When the reaction Co(CO)3(NO) → O* + C3CoNO3* at a full inhibitor layer of aniline (bound by aniline → C6H6N* + ½ H2; 4.5 per nm²), less one molecule per cell, on clean (100)-oriented TiN surface (cell footprint 1.78 nm²) is calculated with r²SCAN+rVV10, the atoms-in-molecules (AIM) charge of the reacting Ti atom at the transition state is 1.89 e and the atoms-in-molecules (AIM) charge of the reacting O atom at the transition state is -0.78 e.
We ran r²SCAN+rVV10 on the reaction Ru(C6H6)(chd) → C12H13Ru* + H* (by C-H scission; Ru(C6H6)(chd) = (benzene)(1,3-cyclohexadiene)ruthenium) on bare C54-TiSi₂(001) slab (cell footprint 1.57 nm²) (remark: the slab has a lower form) and found that its atoms-in-molecules (AIM) charge of the reacting Ti atom at the transition state is 1.39 e, its atoms-in-molecules (AIM) charge of the reacting C atom at the transition state is -0.41 e and its atoms-in-molecules (AIM) charge of the reacting H atom at the transition state is -0.40 e.